Crystal	Space group	Theory	Electron band mass [mₑ]
Na3PaU2N6 (sodium protactinium uranium nitride)	C2/m	r²SCAN	6.40
KBaAu3H6 (potassium barium gold hydride)	R3	r²SCAN	0.65
Sr6Nb2O11	P1	r²SCAN	2.10
Sr4Zr4O11 (strontium zirconium oxide)	P1	r²SCAN	1.10
CsAuPSe2S	C2/m	r²SCAN+rVV10	0.42
C13H16Ru	P-1	r²SCAN+rVV10	8.60
NbIBrCl2	Immm	r²SCAN+rVV10	2.60
AlCmO3	R-3c	r²SCAN	14.00